Computed values

formula; system; method; remark; result
amorphous Al2O3 with 7.2 OH/nm²; "reaction CH3S* + H* → MeSH at a full inhibitor layer of methanethiol (bound by MeSH + OH* → CH3S* + H2O; 4.5 per nm²), 1.11 nm² surface unit cell"; transition-state theory on HSE06-D3(BJ)//r2SCAN+rVV10; "r2SCAN+rVV10 missed its lab check on layers' densities and losses; an unconfirmed saddle; one patch of a glass that a learned potential made; the slab has a lower form; with estimated vibrations"; "activation energy of the forward reaction from the local Arrhenius slope at 250 °C 1.02 eV; log10(k_f/s⁻¹) at 250 °C 3.7; log k_b (base 10, backward reaction, s⁻¹) at 250 °C 10.6"
amorphous HfO2 with 6.7 OH/nm²; "reaction C5H9O2* + H* → tBuCOOH at a full inhibitor layer of pivalic acid (bound by tBuCOOH + OH* → C5H9O2* + H2O; 3.3 per nm²), 1.19 nm² surface unit cell"; transition-state theory on rev-vdW-DF2//r2SCAN+rVV10; "r2SCAN+rVV10 missed its lab check on layers' densities and losses; from a constrained structure, not a true saddle; one patch of a glass that a learned potential made; with estimated vibrations"; "activation energy of the forward reaction from the local Arrhenius slope at 250 °C 0.78 eV; log10(k_f/s⁻¹) at 250 °C 5.9"